{"compound": "bare TiN(100)", "system": "reaction [C2H3O2]* + Mo(NtBu)2(NMe2)2 → NMe2* + [C2H3O2]Mo(NtBu)2(NMe2)* (Mo(NtBu)2(NMe2)2 = bis(tert-butylimido)bis(dimethylamido)molybdenum) at a full inhibitor layer of acetic acid (bound by AcOH → C2H3O2* + ½ H2; 5.6 per nm²), less one molecule per cell,, 1.78 nm² cell, gas at 10 Pa", "method": "transition-state theory on r²SCAN+rVV10", "remark": "not checked against measurements; other bonds change too; with estimated vibrations", "Arrhenius activation energy of the reaction from the adsorbed state (250 °C) [eV]": 2.09, "log10 of the prefactor of the reaction from the adsorbed state in s⁻¹ (250 °C)": 8.6, "log10 of the rate constant of the reaction from the adsorbed state in s⁻¹ (250 °C)": -11.5, "log10 of the reverse rate constant in s⁻¹ (250 °C)": 0.8, "log10 of the forward rate per site in s⁻¹, ignoring the reverse reaction (250 °C)": -17.3}
{"compound": "clean Mo(110)", "system": "reaction Mo(NtBu)2(NMe2)2 → Mo(NtBu)2(NMe2)* + NMe2* (Mo(NtBu)2(NMe2)2 = bis(tert-butylimido)bis(dimethylamido)molybdenum) at a full inhibitor layer of butanethiol (bound by BuSH → C4H9S* + ½ H2; 5.9 per nm²), surface cell area 1.54 nm², p = 10 Pa", "method": "transition-state theory on rev-vdW-DF2//r²SCAN+rVV10", "remark": "not checked against measurements; a surface atom is drawn up, over an unknown barrier; from a constrained structure, not a true saddle; its electronic state is in doubt; the top may be a constrained point on the way into the layer; with estimated vibrations", "Arrhenius activation energy of the reaction from the adsorbed state (250 °C) [eV]": 7.72, "log10 of the rate constant of the reaction from the adsorbed state in s⁻¹ (250 °C)": -64.8, "log10 of the reaction probability per collision (250 °C)": -80.2}
{"compound": "methylated a-SiO2 slab modeling SiOCH, bearing 2.8 Si-CH3 groups and 1.4 OH groups per nm²", "system": "reaction ethanedithiol → C2H5S2* + H* (by S-H scission, opening one of the surface's Si-O bonds; ethanedithiol = 1,2-ethanedithiol), surface cell area 1.45 nm², p = 10 Pa", "method": "transition-state theory on r²SCAN+rVV10", "remark": "this method missed its lab check on sticking probabilities; one patch of a glass that a learned potential made; the slab may have a lower form", "Arrhenius activation energy of the reaction from the adsorbed state (250 °C) [eV]": 1.38, "log10 of the prefactor of the reaction from the adsorbed state in s⁻¹ (250 °C)": 11.8, "log10 of the rate constant of the reaction from the adsorbed state in s⁻¹ (250 °C)": -1.5, "log10 of the reverse rate constant in s⁻¹ (250 °C)": 4.2, "log10 of the forward rate per site in s⁻¹, ignoring the reverse reaction (250 °C)": -6.9}
{"compound": "bare Co(0001)", "system": "reaction HfCl4 → HfCl3* + Cl* at a full inhibitor layer of (dimethylamino)trimethylsilane (bound by SiMe3(NMe2) → SiC5H14N* + ½ H2; 2.0 per nm²), less one molecule per cell,, 1.47 nm² cell, gas at 10 Pa", "method": "transition-state theory on rev-vdW-DF2//r²SCAN+rVV10", "remark": "not checked against measurements; from a constrained structure, not a true saddle; with estimated vibrations", "Arrhenius activation energy of the reaction from the adsorbed state (250 °C) [eV]": 0.16, "log10 of the rate constant of the reaction from the adsorbed state in s⁻¹ (250 °C)": 11.5, "log10 of the reverse rate constant in s⁻¹ (250 °C)": 12.0, "log10 of the forward rate per site in s⁻¹, ignoring the reverse reaction (250 °C)": 4.1}
{"compound": "amorphous HfO2 with 6.7 OH per 100 Å² of surface", "system": "reaction O-H* + HfCl4 → O-HfCl3* + HCl at a full inhibitor layer of 2,2,6,6-tetramethyl-3,5-heptanedione (enol) (bound by Hthd + OH* → C11H19O2* + H2O; 1.7 per nm²), less one molecule per cell,, surface cell area 1.19 nm², p = 10 Pa", "method": "transition-state theory on optB88-vdW//r²SCAN+rVV10", "remark": "not checked against measurements; an unconfirmed saddle; one patch of a glass that a learned potential made; with estimated vibrations", "Arrhenius activation energy of the reaction from the adsorbed state (250 °C) [eV]": 0.57, "log10 of the rate constant of the reaction from the adsorbed state in s⁻¹ (250 °C)": 7.7, "log10 of the reaction probability per collision (250 °C)": 0.0}
{"compound": "amorphous Si3N4 with 4.3 NH2 and 4.3 NH per nm²", "system": "reaction N-H* + HfCl4 → N-HfCl3* + HCl at a full inhibitor layer of hexafluoroacetylacetone (enol) (bound by Hhfac + NH2* → C5HO2F6* + NH3; 1.7 per nm²), 1.16 nm² cell, gas at 10 Pa", "method": "transition-state theory on r²SCAN+rVV10", "remark": "not checked against measurements; its edge-sharing tetrahedra may be unusually reactive; one patch of a glass that a learned potential made; the slab has a lower form; with estimated vibrations", "Arrhenius activation energy of the reaction from the adsorbed state (250 °C) [eV]": 1.72, "log10 of the prefactor of the reaction from the adsorbed state in s⁻¹ (250 °C)": 13.1, "log10 of the rate constant of the reaction from the adsorbed state in s⁻¹ (250 °C)": -3.4, "log10 of the reverse rate constant in s⁻¹ (250 °C)": 9.6, "log10 of the reaction probability per collision (250 °C)": -13.5}
{"compound": "fully H-covered 4H-SiC(0001) with one adatom on each top Si site", "system": "reaction Si-H* + RuCp2 → Si-Ru(C5H5)* + CpH (RuCp2 = bis(cyclopentadienyl)ruthenium), surface cell area 0.98 nm², p = 10 Pa", "method": "transition-state theory on HSE06-D3(BJ)//r²SCAN+rVV10", "remark": "r2SCAN+rVV10 missed its lab check on sticking probabilities; a higher saddle may lie on the way; on the hexagonally stacked one of this polytype's two terraces", "Arrhenius activation energy of the reaction from the adsorbed state (250 °C) [eV]": 3.14, "log10 of the rate constant of the reaction from the adsorbed state in s⁻¹ (250 °C)": -17.3, "log10 of the reverse rate constant in s⁻¹ (250 °C)": 8.2, "log10 of the reaction probability per collision (250 °C)": -29.2}
{"compound": "amorphous TiO2 with 4.1 OH per nm²", "system": "reaction O-H* + Ru(tmm)(CO)3 → O-Ru(CO)3(tmm·H)* (Ru(tmm)(CO)3 = tricarbonyl(trimethylenemethane)ruthenium) at a full inhibitor layer of (dimethylamino)trimethylsilane (bound by SiMe3(NMe2) + H* → SiC3H9* + C2H7N; 3.4 per nm²), less one molecule per cell,, 1.46 nm² cell, gas at 10 Pa", "method": "transition-state theory on HSE06-D3(BJ)//r²SCAN+rVV10", "remark": "not checked against measurements; one patch of a glass that a learned potential made; with estimated vibrations", "Arrhenius activation energy of the reaction from the adsorbed state (250 °C) [eV]": 0.74, "log10 of the rate constant of the reaction from the adsorbed state in s⁻¹ (250 °C)": 4.2, "log10 of the reverse rate constant in s⁻¹ (250 °C)": 3.4, "log10 of the forward rate per site in s⁻¹, ignoring the reverse reaction (250 °C)": -3.8}
{"compound": "bare Ru(0001)", "system": "reaction [C5H7O2]* + Ru(PhEt)(Et-chd) → [C5H7O2]Ru(PhEt)* + Et-chd (Ru(PhEt)(Et-chd) = (1-ethyl-1,4-cyclohexadiene)(ethylbenzene)ruthenium) at a full inhibitor layer of acetylacetone (enol) (bound by Hacac → C5H7O2* + ½ H2; 2.5 per nm²), 1.57 nm² cell, gas at 10 Pa", "method": "transition-state theory on rev-vdW-DF2//r²SCAN+rVV10", "remark": "not checked against measurements; from a constrained structure, not a true saddle; the constraint may raise the top; the true top may be higher; with estimated vibrations", "Arrhenius activation energy of the reaction from the adsorbed state (250 °C) [eV]": 2.67, "log10 of the rate constant of the reaction from the adsorbed state in s⁻¹ (250 °C)": -10.7, "log10 of the reaction probability per collision (250 °C)": -22.2}
{"compound": "hydroxylated monoclinic ZrO2(-111) facet bearing 4.5 bridging OH groups per square nanometer", "system": "reaction Ru(dmbd)(CO)3 → Ru(dmbd)(CO)2* + CO (Ru(dmbd)(CO)3 = tricarbonyl(2,3-dimethylbutadiene)ruthenium), surface cell area 1.33 nm², p = 10 Pa", "method": "transition-state theory on r²SCAN+rVV10", "remark": "this method missed its lab check on sticking probabilities", "Arrhenius activation energy of the reaction from the adsorbed state (250 °C) [eV]": 1.38, "log10 of the prefactor of the reaction from the adsorbed state in s⁻¹ (250 °C)": 12.0, "log10 of the rate constant of the reaction from the adsorbed state in s⁻¹ (250 °C)": -1.3, "log10 of the reverse rate constant in s⁻¹ (250 °C)": 10.8, "log10 of the reaction probability per collision (250 °C)": -11.2}
{"compound": "amorphous Al2O3 with 7.2 OH per nm²", "system": "reaction C4H10O3P* + H2 → BuPO3H2 + H* at a full inhibitor layer of butylphosphonic acid (bound by BuPO3H2 + OH* → PC4H10O3* + H2O; 5.4 per nm²), 1.11 nm² cell, gas at 10 Pa", "method": "transition-state theory on ωB97M-V//r²SCAN+rVV10", "remark": "r2SCAN+rVV10 missed its lab check on layers' densities and losses; a higher saddle may lie on the way; one patch of a glass that a learned potential made; the reference surface relaxed to a lower form; the slab has a lower form", "Arrhenius activation energy of the reaction from the adsorbed state (250 °C) [eV]": 2.01, "log10 of the rate constant of the reaction from the adsorbed state in s⁻¹ (250 °C)": -8.8, "log10 of the reverse rate constant in s⁻¹ (250 °C)": 10.4, "log10 of the reaction probability per collision (250 °C)": -21.8}
{"compound": "clean Cu(111)", "system": "reaction RuO4 → RuO3* + O* at a full inhibitor layer of pyrrole (bound by pyrrole → C4H4N* + ½ H2; 4.0 per nm²), surface cell area 1.48 nm², p = 10 Pa", "method": "transition-state theory on r²SCAN+rVV10", "remark": "not checked against measurements; the inhibitors move aside, over an unknown barrier; with estimated vibrations", "Arrhenius activation energy of the reaction from the adsorbed state (250 °C) [eV]": 1.12, "log10 of the prefactor of the reaction from the adsorbed state in s⁻¹ (250 °C)": 13.2, "log10 of the rate constant of the reaction from the adsorbed state in s⁻¹ (250 °C)": 2.4, "log10 of the reverse rate constant in s⁻¹ (250 °C)": 7.6, "log10 of the forward rate per site in s⁻¹, ignoring the reverse reaction (250 °C)": 2.4}